Simulation summary

Pd3AgAu2O6 (space group P2/m, monoclinic)
functional: DFT (r2SCAN)
mean separation ⟨d⟩ between silver and its 4 closest neighbors: 2.284 angstrom
mean separation ⟨d⟩ between gold and its 4 closest neighbors: 2.101 angstrom

CuAgZnSiSTe3 (space group P1, triclinic)
functional: hybrid DFT (HSE06)
mean separation ⟨d⟩ between silver and its 4 closest neighbors: 2.705 angstrom

Rb2Ag2ThO4 (space group C2/m, monoclinic)
functional: hybrid DFT (HSE06)
mean separation ⟨d⟩ between silver and its 4 closest neighbors: 2.585 angstrom

AgInSSe (space group Cc, monoclinic)
functional: hybrid DFT (HSE06)
mean separation ⟨d⟩ between silver and its 4 closest neighbors: 2.630 angstrom

Sr2CuAgAl4Si2 (space group C2, monoclinic)
functional: DFT (r2SCAN)
mean separation ⟨d⟩ between silver and its 4 closest neighbors: 2.670 angstrom
mean separation ⟨d⟩ between copper and its 4 closest neighbors: 2.530 angstrom

AgAuGa2Te4 (space group P1, triclinic)
functional: DFT-PBEsol
mean separation ⟨d⟩ between silver and its 4 closest neighbors: 2.712 angstrom

Ag2CdSiSe3Te (space group Cm, monoclinic)
functional: hybrid DFT (HSE06)
mean separation ⟨d⟩ between silver and its 4 closest neighbors: 2.694 angstrom